{"compound": "W", "space_group": "Pm-3n", "system": "Li migration by the interstitial mechanism", "method": "optB86b-vdW on r2SCAN geometries", "remark": "not checked against measurements; activation energies built on it missed their lab check", "migration barrier (in all three dimensions) [eV]": 0.27}
{"compound": "6-atom Ti cluster on the Pt(111) surface", "system": "lowest-lying isomer found, unreacted with the support", "method": "r2SCAN+rVV10", "remark": "this method missed its lab check; a larger cell may hold a lower, longer shape; rests on an intact structure that is metastable against reacting with the surface; the program warned about an electronic state", "binding energy per atom against isolated adatoms (positive if bound) [eV]": -0.81, "energy to detach one atom as an isolated adatom [eV]": -0.53, "energy per atom relative to the bulk metal [eV]": -0.97, "binding energy per atom against free atoms (positive if bound) [eV]": 5.84, "energy to split into adsorbed clusters of 3 and 3 atoms [eV]": -1.01}
{"compound": "the reaction Zr(CH3)2(Cp)* → Zr(CH3)(Cp)* + CH3* on Si-terminated ZrSi2(021) (axes c < a < b)", "method": "harmonic transition-state theory on rev-vdW-DF2", "remark": "this method missed its lab check on barriers", "log10 of the forward rate constant in s⁻¹ (200 °C)": 9.9, "log10 of the forward rate constant in s⁻¹ (300 °C)": 10.2, "log10 of the forward rate constant in s⁻¹ (400 °C)": 10.4, "log10 of the backward rate constant in s⁻¹ (300 °C, per site at unit coverages)": 1.0}
{"compound": "cubic Y2O3", "space_group": "Ia-3", "system": "Ti on Y's site, on the Y site with 6 O neighbours at a mean 2.28 Å, net spin 1 μB at charge +2 and 0 μB at charge +1, in a metastable form at charge +1", "method": "HSE06", "remark": "the host itself traps this carrier about as well", "transition level above valence band (+2/+1) [eV]": 0.40, "transition level below conduction band (+2/+1) [eV]": 5.26}
{"compound": "amorphous InGaZnO_x (In/Ga/Zn molar ratio 1/4/1)", "system": "O atom (neighbours Ga at 1.84 Å (which has 4 O), Zn at 1.99 Å (4 O), In at 2.11 Å (6 O); 2.58 Å from the defect) at an O vacancy (charge 0; the missing O was bonded to 2 Ga and 1 Zn; nearest metals Ga at 1.5 Å, Ga at 1.6 Å, Zn at 2.2 Å, Zn at 3.6 Å and Zn at 3.6 Å)", "method": "r2SCAN with a full core hole", "remark": "such values missed their lab check; a learned potential made the glass", "shift of the onset of the O K-edge absorption (relative to the same atom without the defect) [eV]": 0.11, "shift of the centroid of the O K-edge absorption (relative to the same atom without the defect) [eV]": -0.16}
{"compound": "reaction Ir(EtCp)(cod)* → Ir(cyclo[CCH2CH2CHCHCH2CH2CH])(EtCp)* + H* on Ir(111) precovered with 3.7 CO per nm²", "system": "1.61 nm² cell, cod: 1,5-cyclooctadiene", "method": "rev-vdW-DF2", "remark": "this method missed its lab check on clean surfaces' barriers", "activation barrier from the adsorbed reactant [eV]": 0.52}
{"compound": "hydroxylated rutile SnO2(110) with 4.7 on-top OH and 4.7 bridging OH per square nanometre", "system": "reaction O-H* + ZnMe2 → O-ZnMe* + CH4 (first ligand exchange), 1.29 nm² supercell", "method": "transition-state theory on rev-vdW-DF2//r2SCAN+rVV10", "remark": "r2SCAN+rVV10 missed its lab check on barriers; sensitive to the slab's thickness", "log10 of the rate of crossing the barrier in s⁻¹ (from the gas at 1 Torr, per free site, 100 °C)": -0.1, "log10 of the rate of crossing the barrier in s⁻¹ (from the gas at 1 Torr, per free site, 200 °C)": 0.2, "log10 of the rate of crossing the barrier in s⁻¹ (from the gas at 1 Torr, per free site, 300 °C)": 0.4, "log10 of the rate of crossing the barrier in s⁻¹ (from the gas at 1 Torr, per free site, 400 °C)": 0.6, "log10 of the rate constant of crossing the barrier in s⁻¹ (from the adsorbed state, 100 °C)": 7.8, "log10 of the rate constant of crossing the barrier in s⁻¹ (from the adsorbed state, 200 °C)": 8.7}
{"compound": "4H-silicon carbide", "space_group": "No. 186", "system": "complex of a vanadium-on-silicon substitution and a beryllium-on-silicon substitution, most stable geometry for each charge state", "method": "r²SCAN", "remark": "not checked against measurements", "relaxation volume (charge 0) [Å³]": 1.3, "slope of the formation energy with tensile biaxial strain in the (001) plane (charge 0) [meV/%]": -60, "slope of the formation energy with tensile strain under uniaxial stress along [100] (charge 0, minimum over orientations) [meV/%]": -42, "slope of the formation energy with tensile strain under uniaxial stress along [100] (charge 0, maximum over orientations) [meV/%]": -11}
{"compound": "amorphous In-Ga-Zn oxide (In:Ga:Zn = 2:1:2)", "system": "In atom (bonded to 6 O; 3.22 Å from the defect) at interstitial H (charge +1; as a hydroxyl; nearest metals Zn at 2.5 Å, Zn at 2.6 Å, In at 2.8 Å, In at 2.8 Å and In at 3.2 Å)", "method": "HSE06 on r2SCAN geometries", "remark": "such values missed their lab check, which had only other elements; a learned potential made the glass; includes a lasting rearrangement of the glass; the sign means little, as η is near 1", "quadrupole coupling C_Q of ¹¹⁵In [MHz]": -284}
{"compound": "amorphous In-Zn oxide (In:Zn = 1:2)", "system": "O atom (bonded to 3 In and 1 Zn; 3.22 Å from the defect) at an O vacancy with two H 4.3 Å away (charge 0; as two H on metals; the missing O was bonded to 4 In; the metals nearest to the vacant site are In at 2.2 Å, In at 2.7 Å, In at 2.7 Å, In at 2.9 Å and Zn at 3.0 Å)", "method": "r²SCAN", "remark": "not checked against measurements; a learned potential made the glass; includes a lasting rearrangement of the glass; with the core hole its sign may differ", "initial-state O 1s binding-energy shift (relative to its element's mean in the defect-free film) [eV]": 0.04, "initial-state O 1s binding-energy shift (relative to the same atom without the defect) [eV]": 0.10}
{"compound": "wurtzite GaN", "space_group": "P63mc", "system": "Al on Ga's site next to a vacancy of Ga, charge -1, C1 symmetry, local vibrational mode: the 5th highest of 5, in a phonon gap", "method": "r²SCAN", "remark": "its lab check passed, but had no case like this", "harmonic wavenumber [cm-1]": 389}
{"compound": "diamond-cubic germanium", "system": "complex of interstitial fluorine and interstitial fluorine, at the measured lattice, charge 0, C2h symmetry, local vibrational mode: the 2nd highest of 4, shared by the defect's F and F", "method": "r²SCAN", "remark": "the cell may be too small", "harmonic wavenumber [cm-1]": 387, "harmonic wavenumber (64-site cell, one k-point) [cm-1]": 389}
{"compound": "the reaction ZrI4* + AlH2* → AlH2I* + ZrI3* on Al-terminated D023-ZrAl3(110)", "method": "harmonic transition-state theory on optB88-vdW//rev-vdW-DF2", "remark": "the same calculation in rev-vdW-DF2 missed its lab check on barriers", "log10 of the forward rate constant in s⁻¹ (200 °C, per site at unit coverages)": 3.7, "log10 of the forward rate constant in s⁻¹ (300 °C, per site at unit coverages)": 5.3, "log10 of the forward rate constant in s⁻¹ (400 °C, per site at unit coverages)": 6.4, "log10 of the backward rate constant in s⁻¹ (300 °C, per site at unit coverages)": 5.5}
{"compound": "CoCl2(10-14)", "system": "reaction Co(N2H4)2* + 2 Cl* → Co vacancy + CoCl2(N2H4)2(g) at a top Co atom (originally bonded to 5 Cl), 1.49 nm² cell", "method": "HSE06-D3(BJ)//r2SCAN+rVV10", "remark": "not checked against measurements; another spin state is close in energy", "desorption energy of the etch product [eV]": 3.18}
{"compound": "α-cristobalite SiO2(101) surface with 4.9 single silanol groups per nm²", "system": "surface O atom (bonded to Si, and to Al of the adsorbate; 0.3 Å below the adsorbate-free surface's top heavy atom) beside the adsorbed product of the step O-AlEt2* + O3 → O-AlEt(OOOEt)* (earlier: AlEt3 monomer binds at O-H and loses Et as C2H6), surface coverage 0.61 nm⁻²", "method": "r2SCAN+rVV10", "remark": "the product may have lower forms", "bond length O-Si [Å]": 1.59, "bond length O-Al (to the adsorbate) [Å]": 1.73}
{"compound": "monoclinic zirconia", "space_group": "No. 14", "system": "carbon-on-oxygen substitution, O sublattice position coordinated by 3 Zr atoms, mean separation 2.09 Å, total spin magnetization 0 μB (charge state +6), 1 μB (charge state +5)", "method": "DD-r2SCAN", "remark": "it has rearranged away from the named sites; one charge is never the lowest (negative U); an unsure charge correction; such barriers missed their lab check, and real ones can be far lower", "Marcus capture barrier (electron capture at charge +6) [eV]": 0.08}